First-principles data

TASK gives interstitial H near the interface of orthorhombic Hf0.5Zr0.5O2(100) on amorphous Al2O3 (0.2 Å into the orthorhombic Hf0.5Zr0.5O2 from interface 2, bonded to 1 O at charge +1, bonded to 1 Al at charge -1) (remark: one site in one model; a metastable level in HSE06; the H stays a proton, with its electrons on the stack's own atoms; its depth differs with its charge; the same calculation in HSE06 missed its lab check) a trap level Et(0/-1) referenced to EV of orthorhombic Hf0.5Zr0.5O2 of 1.50 eV.

r²SCAN molecular dynamics predicts that the recoil ejection of W from the surface of tungsten (110) (clean starting surface, added oxygen coverage 4.7 nm⁻²) (kick along the outward normal to W, 10 W-W and 2 W-O bonds to the surface, 1.15 Å below the highest atom, 0.85 nm² cell at 0 K, one trajectory at 12.58 eV recoil) has a sphere-integrated magnetic moment on the W after 152.23 fs of 4.22 Bohr magnetons, a sphere-integrated magnetic moment on the W after 206.23 fs of 4.45 Bohr magnetons and a sphere-integrated magnetic moment on the W after 272.23 fs of 4.51 Bohr magnetons.

ωB97X-D3(BJ) predicts that the pre-reactive complex for the protonolysis reaction WOCl4 + CH3CH2OH → WO(CH3CH2O)Cl3 + HCl in the gas phase (spin singlet) has a H–Cl distance (bond formed in the reaction) of 2.66 Å and a MBO of the H–Cl bond that forms in the reaction of 0.00.

DFT-r2SCAN predicts that an unsupported (001) film with a thickness of 1.11 nm, made of nickel monosilicide (NiSi) in No. 62 (atomic layers: 16, termination: Si on Ni (both surfaces), as-cut outer layer spacing: 0.59 Å, adsorbate: O (ordered, top surface), coverage: 5.9 atoms/nm²) (remark: this method missed its lab check on elements' work functions) has a work function Φ averaged over both faces of 4.98 eV.

DFT-r2SCAN gives copper monoiodide (CuI) in No. 216 (under [100] uniaxial tensile stress) (remark: past the first instability in r2SCAN) a smallest Christoffel matrix eigenvalue ρv² over all directions at 30% tensile strain of -2.0 GPa, a smallest Christoffel matrix eigenvalue ρv² over all directions at 35% tensile strain of -17.6 GPa and a smallest Christoffel matrix eigenvalue ρv² over all directions at 52.5% tensile strain of -505.8 GPa.

DFT-HSE06 predicts that a Mg dopant on a Si site next to a K interstitial defect (Mg_Si–K_i) in alpha-quartz silicon(IV) oxide in No. 154 (charge-state-specific ground-state geometry) (remark: depends on the cell's size; not checked against measurements) has a ΔE^f (q = -1, EF = Ev, hydrostatic, ΔV/V0 = -1.5%) of 172 meV, a ΔE^f (q = -1, EF = Ev, hydrostatic, ΔV/V0 = +1.5%) of -157 meV, an E_form(ε_biax = -2%) − E_form(ε_biax = 0), (001) plane, q = -1, EF = EV of 508 meV, an E_form(ε_biax = +2%) − E_form(ε_biax = 0), (001) plane, q = -1, EF = EV of -416 meV, a formation energy at -1% strain under [100] uniaxial stress relative to the unstrained crystal, charge state -1, energetically most favourable orientation, Fermi level at the valence band maximum of 44 meV and a formation energy at +1% strain under [100] uniaxial stress relative to the unstrained crystal, charge state -1, energetically most favourable orientation, Fermi level at the valence band maximum of -167 meV.

DFT-HSE06 gives an O dopant on a F site (O_F) in calcium difluoride (CaF2) in No. 225 (spin state with total moment 1 μB for defect charge +2 and 0 μB for defect charge +1) a ΔQ (+2/+1) of 4.25 amu^½ Å and a maximum atomic displacement between charge states +2 and +1 of 0.42 Å.

CCSD(T)//PBE0-D3(BJ) gives the gas-phase reaction NiBr2 + NH3 → NiBr(NH2) + HBr (remark: not checked against measurements; the program warned about an electronic state) a heat of reaction at 298 K (ΔH, negative if exothermic) of 91.5 kJ mol⁻¹.